Computed values

compound & space group & system & method & result \\
\hline
Bi2NOF11 & P1, triclinic & - & HSE06 & calculated band gap 4.53 eV \\
Be2Hf4GeSiTe2 & Imm2, orthorhombic & - & r2SCAN+rVV10 & mean atomic volume 19.0 Å3/atom \\
TaYB4 & Pbam, orthorhombic & - & r²SCAN & total magnetic moment per atom 0.00 Bohr magnetons per atom \\
CuZr2Hf3ScTe2 & Amm2, orthorhombic & - & r2SCAN+rVV10 & bulk elastic modulus 118 GPa \\
TlIn3S3 & Pnnm & temperature: 600, bands: hse06, carriers: electrons, doping: 19 & strained cells' stresses (r2SCAN) & longitudinal modulus CL as entered in AMSET 54 GPa \\
BiAlSe2 & R-3m & - & r2SCAN+rVV10 & enthalpy of formation -0.68 eV per atom \\
Rb8HfS4 & F-43m & - & r2SCAN+rVV10 & mean atomic volume 49.0 Å3/atom \\
Magnéli phase Ti6O11 & - & - & r2SCAN+U & crystal density 4.24 g/cm^3; energy relative to competing phases 4 meV atom⁻¹ \\
Fe4B6O13 & I-42m, tetragonal & temperature: 300 & r2SCAN+U & 4-phonon to total scattering rate ratio τ_4ph⁻¹/τ_tot⁻¹ for heat-carrying modes (phonon BTE, r2SCAN+U, 300 K) 7.9 %; r2SCAN+U BTE phonon MFP at 50% thermal conductivity accumulation at 300 K 8.4 nm \\
Au3PbRbSi2Te6 & P312, trigonal & (11-20) surface plane & r2SCAN+rVV10 & surface energy 0.31 J m-2 \\
Sn2Ag3Ge3P6 & I-43m, cubic & - & Meep, on r2SCAN with the gap of HSE06 & WGP extinction ratio at 365 nm 51.0 dB; TM transmittance of the wire-grid polarizer at 365 nm 60 % \\
Lu3SiSe2 & Immm & (010) surface & r²SCAN & surface energy 0.86 J m-2 \\
Cu2CaKSb2 & P-3m1, trigonal & - & r2SCAN+rVV10 & crystal density 4.78 g/cm^3; energy relative to competing phases 45 meV atom⁻¹; E_coh per atom 3.37 eV per atom; electronic density of states at the Fermi level N(EF) 0.21 per eV per atom \\
MoVO5 & P4/n, tetragonal & - & r2SCAN+U+rVV10, with HSE06's ε∞ & width of the range with a negative dielectric constant within the 770–1250 cm⁻¹ window 75 1/cm \\
NaBeB4 & Cmcm & (110) surface & r2SCAN+rVV10 & E_vac − EF 2.77 eV \\
Y2Lu2C3 & I213, cubic & temperature: 300 & r²SCAN & lattice thermal conductivity along the most conductive direction at 300 K (BTE, r2SCAN) 3.24 W/mK; κL (avg., isotopically pure, 300 K, r2SCAN-BTE) 3.26 W/mK; 4-phonon to total scattering rate ratio for heat-carrying modes (phonon BTE, r2SCAN, 300 K) 12.0 %; phonon mean free path at 50% cumulative lattice thermal conductivity at 300 K (BTE, r2SCAN) 10.9 nm; r2SCAN phonon thermal conductivity in the a direction at 300 K from Boltzmann transport theory 3.24 W/mK; lattice thermal conductivity along the b axis at 300 K (BTE, r2SCAN) 3.24 W/mK \\